Computed values

MoOCl$_{4}$* dissociation to MoCl$_{4}$* + O* on B/Mo(110) with 23.2 B atoms/nm², 1.12 nm² cell by rev-vdW-DF2 (remark: an earlier saddle may be higher) → transition-state Mo–O bond length for the bond being broken 3.76 Å, magnitude of the TS imaginary frequency with the slab atoms held fixed 10 cm-1, net Bader charge of the adsorbate at the transition state -1.50 e, change in forward activation energy on including zero-point energy -0.01 eV